First-principles data

6-layer stack of BN in Ab Bc Ca Ab Bc Ab stacking, sites lettered from the bottom, anions in capitals by rev-vdW-DF2 with spin-orbit coupling (remark: not checked against measurements) → share of the valence band maximum on layer 6 from the bottom 0.00 %, conduction band minimum relative to the vacuum above (at M) -1.779 eV, share of the conduction band minimum on layer 1 from the bottom 0.00 %, share of the conduction band minimum on layer 2 from the bottom 4 %, share of the conduction band minimum on layer 3 from the bottom 14 %, share of the conduction band minimum on layer 4 from the bottom 29 %